Calculated properties

V on Si's site in 4H-SiC [P63mc] (4H polytype, quasi-cubic (k) Si site, charge +1, no free-carrier scattering, 1e20 defects/cm³, 300 K, relaxation-time approximation) was studied in r2SCAN + T-matrix and Boltzmann transport (remark: this method missed its lab check on dopants that give free carriers; the defect's scattering is probably a little low), where its phonon frequency at 50% thermal conductivity accumulation equals 3.5 THz and its Λ_ph at 50% cumulative κ_ph equals 1100 nm.
Within rev-vdW-DF2, the surface reaction CH3NC(CH3)NCHO* + O* ⟶ CH3NC(CH3)NCO* + OH* on the Cu(111) slab is found to have a C-H bond length in the transition state (breaking bond) of 1.47 Å, a H-O bond length in the transition state (forming bond) of 1.19 Å, an absolute value of the transition-state imaginary frequency, frozen slab of 1367 1/cm, a transition-state net Bader charge of the adsorbate of -1.48 e and a ZPE correction to E_a,fwd of -0.19 eV.
Within LAK on r2SCAN geometries, a Ga atom (bonded to 4 O; 2.68 Å from the defect) at an O vacancy holding two H (charge 0; as two H on metals; the missing O was bonded to 2 Ga and 1 Zn; nearest metals Zn at 1.7 Å, Ga at 2.0 Å, Ga at 2.7 Å, Zn at 2.8 Å and Zn at 3.5 Å) in low-density amorphous InGaZnO4 (5.24 g/cm³) (remark: such values missed their lab check; a learned potential made the glass; includes a lasting rearrangement of the glass; the sign means little, as η is near 1) is found to have a ⁷¹Ga NMR quadrupolar coupling parameter C_Q of 29.1 MHz.
An ordered monolayer of the carboxylic acid C11H5F17O2 (R-COOH → RCOO* + H*, R = 1H,1H,2H,2H-perfluorodecyl, H* on a surface anion) on bare m-HfO2(001) surface (3.79 molecules/nm², 1 per cell) was studied in rev-vdW-DF2 (remark: not checked against measurements; includes a rearrangement of the surface), where its per-molecule reaction energy ΔE_r (from the uncoated surface and gaseous reactant, ΔE_r < 0 favorable) equals -3.04 eV and its monolayer formation energy per unit area from the uncoated surface and the gas (negative if favourable) equals -11.5 eV/nm².
Within DD-r2SCAN, the point defect V(Si) in sinoite (Si2N2O) (μ_tot(q = -2) = 0 μB, μ_tot(q = -3) = 1 μB, q = -3 in a metastable atomic configuration) (remark: a lower electronic state was found; other motions may carry the capture; the carrier changes its orbital on the way; one vibration describes it poorly; such barriers missed their lab check, and real ones can be far lower) is found to have a Marcus barrier for hole capture in charge state -3 of 0.12 eV.
An In atom (neighbours O at 2.09, 2.14, 2.15, 2.17, 2.21 and 2.27 Å; nearest metal Ga at 3.00 Å; 5.32 Å from the defect) at an O vacancy holding one H (charge 0; as H on metal; the missing O was bonded to 2 Ga and 1 Zn; nearest metals Ga at 1.8 Å, Ga at 2.0 Å, Zn at 2.1 Å, Ga at 2.9 Å and Ga at 3.6 Å) in non-crystalline In–Ga–Zn oxide with [In]:[Ga]:[Zn] = 1:4:1 was studied in r²SCAN (remark: a learned potential made the glass; it may ionize in a larger cell; this form is never the stable one in HSE06), where its integrated s spin density within the atom's PAW sphere equals 0.005 electrons, its n_p↑ − n_p↓ within the atomic PAW sphere equals 0.001 electrons and its net spin of d character in the atom's projector augmented-wave sphere equals 0.001 electrons.
HfCl4 adsorbed on a full inhibitor layer of C6H6 (bound by C6H6 → C6H5* + ½ H2; 2.7 per nm²), less one molecule per cell, on pristine W(110) (cell footprint 1.48 nm²) was studied in optB88-vdW//r2SCAN+rVV10 (remark: not checked against measurements), where its E_ads of the molecule (negative = bound) equals -2.54 eV.
Within harmonic transition-state theory on r2SCAN+rVV10//rev-vdW-DF2, CH2CH(C)O* → CHCH(C)O* + H* on Rh(211) (remark: the same calculation in rev-vdW-DF2 missed its lab check on barriers; the slab's lower magnetic state isn't used) is found to have a log10(k_f/s⁻¹) at 200 °C of 4.7, a log10(k_f/s⁻¹) at 300 °C of 6.2, a log10(k_f/s⁻¹) at 400 °C of 7.3 and a log10 of the reverse rate coefficient in s⁻¹ per surface site at 300 °C, for unit coverages of the reacting species of 6.4.
the reaction PI(g) → P(g) + I(g) was studied in B2GP-PLYP-D3(BJ)//ωB97X-D3(BJ) (remark: not checked against measurements), where its bond dissociation energy (BDE) at 0 K equals 2.12 eV.
the aqueous conversion of [Zn(H2P2O7)(H2O)4] (octahedral, singlet, ligand bound by 2 phosphoryl O, protonated at phosphoryl O ×2) to [Zn(H2P2O7)(H2O)5] (octahedral, singlet, ligand bound by 1 phosphoryl O, protonated at phosphoryl O ×2) (balanced by liquid water; ligand, in any protonation state: pyrophosphate) was studied in r2SCAN-D4/SMD//B3LYP-D4 with no outer waters (remark: not checked against measurements), where its standard ΔG at 25 °C equals 5.9 kJ/mol.
Within r2SCAN+rVV10//rev-vdW-DF2, the reaction CH3CNCH3* → CH3NCCH2* + H* on Si-terminated MnP-type RhSi(011) (axes b < a < c) (remark: the same calculation in rev-vdW-DF2 missed its lab check) is found to have an E_a from the adsorbed reactant of 1.30 eV.
a free-standing (112) film of 7 cation layers cut from tetragonal (P42/nmc) Hf0.5Zr0.5O2 (indexed on a 3.6 × 3.6 × 5.2 Å cell, Hf and Zr in alternate planes, bare) was studied in PBEsol on r2SCAN+rVV10 geometries (remark: not checked against measurements; the film left that phase as it relaxed, and what it became depends on the search), where its slab energy in excess of the bulk crystal divided by the total area of both surfaces equals 1.541 J m-2, its total energy relative to the bulk m-phase (P21/c) equals 610.5 meV per cation and its unsigned vacuum potential jump ΔV_vac between opposite faces equals 0.01 eV.
Within ωB97M-V//ωB97X-D3(BJ), the electron-impact fragmentation of GaCl2I gas into the cation GaClI⁺ and the atomic anion Cl⁻ (remark: not checked against measurements) is found to have a thermodynamic threshold energy at 0 K of 8.17 eV.
Within r2SCAN with semicore states, an O atom (bonded to 3 In and 1 Ga at 2.12 to 2.22 Å) in amorphous indium-gallium oxide (1:1 In:Ga) (sample 3, generated by quenching, no defect introduced) (remark: such values missed their lab check; a learned potential made the glass) is found to have an oxygen-17 quadrupolar coupling C_Q of 3.19 MHz.
Within r2SCAN+rVV10, the band of the Hf-O stretch of OH bonded to Hf (mixed with the bend of OH bonded to Hf; the 2nd highest in wavenumber of 3 such; one mode per cell) at the reacting site before the step Hf-O-H* + SiCl4 → Hf-O-SiCl3* + HCl (earlier: HfCl4 binds at O-H and loses Cl as HCl, then H2O replaces the grafted group's Cl with OH, releasing HCl (three times)) on hydroxylated α-cristobalite SiO2(101) (single silanols, 4.9 OH/nm²) (cell covering 1.6 square nanometres) (remark: not checked against measurements; less sure, as it couples to atoms that were held) is found to have a surface-normal component of the infrared intensity per cell of 1.0 km/mol.
Within B2GP-PLYP-D3(BJ)//ωB97X-D3(BJ), the gas-phase dissociative electron attachment e⁻ + CdH2 → CdH⁻ + H (remark: not checked against measurements) is found to have a thermodynamic threshold energy at 0 K of 2.02 eV.
Within r2SCAN+rVV10, t-PbTiO3(001) (space group P4mm) between Ru-terminated RuAl(001) electrodes in short circuit (film: 17 cation layers, termination: PbO, electrodes: RuAl (CsCl prototype) strained to the film, model: abrupt single-domain) (remark: not checked against measurements; the electrode is strained by up to 8.0%) is found to have an out-of-plane polarisation at the film centre normalised to the bulk value of 104 %.
The B(Ge)-V(Si) associate in zinc-blende Si0.5Ge0.5 [F-43m] (alloy with ordered site occupancies, energetically preferred defect structure taken separately for each charge) was studied in HSE06 (remark: the spin is unsure; not checked against measurements), where its lowest diagonal component of the elastic dipole tensor in its principal axes, for charge state -1 and a Fermi level at the valence band edge (positive if it swells the crystal) equals -15.0 eV, its median eigenvalue of P_ij for q = -1 and E_F = E_v (positive = lattice expansion) equals -15.0 eV and its largest elastic dipole eigenvalue at charge -1, Fermi energy at the valence-band maximum (positive if the lattice expands) equals -7.2 eV.
Within harmonic transition-state theory on r2SCAN+rVV10//rev-vdW-DF2, C2H5* → CH3CH* + H* on Ru(10-15) (remark: the same calculation in rev-vdW-DF2 missed its lab check on barriers) is found to have a log10(k_f/s⁻¹) at 200 °C of 9.1, a log10(k_f/s⁻¹) at 300 °C of 9.9, a log10(k_f/s⁻¹) at 400 °C of 10.5 and a log10 of the reverse rate coefficient in s⁻¹ per surface site at 300 °C, for unit coverages of the reacting species of 6.4.
the gas-phase reaction [Ga(OMe)3]2 → 2 Ga(OMe)3 was studied in a collision-limit estimate on ωB97M-V//PBE0-D3(BJ) (remark: not checked against measurements), where its log₁₀ of the upper-bound high-pressure-limit rate coefficient in s⁻¹ at 200 °C equals -2.8, its log₁₀ of the upper-bound high-pressure-limit rate coefficient in s⁻¹ at 300 °C equals 1.1 and its log₁₀ of the upper-bound high-pressure-limit rate coefficient in s⁻¹ at 400 °C equals 3.8.
Within HISS, molecular O2 at an interstitial site in a-In-Zn-O (In:Zn atomic ratio 1:3) (at a void-edge site hosting molecular O2 (S = 1) at q = 0, one O coordinated to Zn at 2.30 Å and the other to no metal) (remark: a learned potential made the glass; not checked against measurements, and a related check on crystals missed; one site in one model) is found to have an effective correlation energy U of 0.15 eV.
nitrogen in-diffusion at Pt(111) (weakest-bound atom of a 4.2 atoms/nm² N adlayer (2 per supercell), from its preferred adsorption site to its preferred subsurface site in the top 2.15 Å, others still adsorbed) was studied in rev-vdW-DF2 (remark: not checked against measurements; metastable, as a structure with two adatoms bonded lies lower), where its overall energy barrier without zero-point correction equals 0.88 eV, its zero-point energy (ZPE) contribution to the activation barrier equals 0 eV and its rate prefactor ν at 300 °C equals 5.9e+12 s⁻¹.
sodium- and scandium-codoped wurtzite ZnO, with 4.17% and 4.17% of cation sites occupied, respectively (zero external stress, single Zn44Na2Sc2O48 SQS cell, concerted ferroelectric switching via layered hexagonal geometry) was studied in LDA (remark: not checked against measurements), where its polarization reversal barrier equals 92.7 meV per formula unit, its relative energy of the reversed state (initial state = 0, dopants not redistributed) equals 3.2 meV per formula unit and its c-axis spontaneous polarization, half the polarization change on switching equals 85.8 μC/cm².
a CuInP2S6-type monolayer of CuInP2Se6 (in a form with the mobile ion in the middle plane, moved towards the phosphorus, on the polar form's lattice) was studied in r²SCAN (remark: not checked against measurements), where its E − E_polar equals 159.54 meV per 10-atom cell.